First-principles data

[DD-PBE0 on HSE06 geometries] sapphire (alumina), Zr–Zr complex (Zr_Al–Zr_Al), charge +1, spin 1/2, about D3 symmetry: net spin on all the Al atoms = 0.02 electrons, net spin on all the O atoms = 0.28 electrons, net spin on all the Zr atoms = 0.70 electrons
[DD-PBE0 on HSE06 geometries] wurtzite AlN (space group P63mc), Si on Al's site next to Zr on Al's site, charge 0, spin 1, about C1 symmetry: net spin on all the Al atoms = 0.43 electrons, net spin on all the N atoms = 0.49 electrons, net spin on all the Si atoms = 0.03 electrons, net spin on all the Zr atoms = 1.06 electrons